Simulation summary

Q: What does HSE06-D3(BJ)//r²SCAN+rVV10 with a ωB97M-V cluster correction give for the etch step (*NH)SiF2(CH3) + HF(g) + NH3(g) → *NH2 + NH3(g) + SiF3(CH3)(g) (HF breaking the last Si-N back bond, with NH3 as the proton's relay) on α-cristobalite SiO2(101) with 4.9 single silanols per nm² (1.63 nm² cell) (remark: r2SCAN+rVV10 missed its lab check on barriers; a lower path may exist)?
A: The ΔETS vs. isolated reactants is -1.05 eV and the backward barrier from a reaction intermediate is 0.25 eV.

Task: estimate the rev-vdW-DF2 on r²SCAN+rVV10 geometries result for the reaction Si-C + HCl → Si-Cl + H-C of one molecule with one Si-C bond in hydrogenated amorphous silicon carbonitride (SiCN:H) with 21% H (modelled as Si46N32C26H28) (at one 1.94 Å bond picked for a low transition state, with the attacked Si bonded to 2 N and 2 C, and the leaving C to 4 Si at angles of 85°, 91° and 134° to the bond) (remark: barely checked against measurements; the glass is a bond-switching model; this glass's gap and easiest reactions may be those of defects; probably about 0.2 eV too low, to judge by coupled cluster on molecules; the highest of 2 saddles; a higher saddle may lie on the way).
Answer: transition-state energy relative to the gas-phase molecule and pristine glass 0.74 eV and barrier height from the molecule's lowest-energy configuration adjacent to the bond 1.32 eV